DFT results

DFT-PBEsol predicts that CaAc₂O₄ (#139) has a ΔEf of -3.08 eV atom⁻¹.